Computed values

Crystal, Case, Functional, Remark, Reactive adsorption energy from the gas (negative if exothermic) [eV]
"HI adsorbate on a hydroxylated monoclinic HfO₂(1̄11) surface with terminal and bridging OH coverages of 2.3 and 2.3 per nm², respectively", "coverage 0.76 per nm², reacted: split into I (on Hf) and H (on O), 1 I-H bond opened", RPBE-D3//r2SCAN+rVV10, not checked against measurements; other products may be lower, -1.43
clean alpha-phase Al₂O₃(0001) substrate after HI adsorption, "coverage 0.73 per nm², reacted: split into I (on Al) and H (on O), 1 I-H bond opened", RPBE-D3//r2SCAN+rVV10, not checked against measurements; other products may be lower, -2.08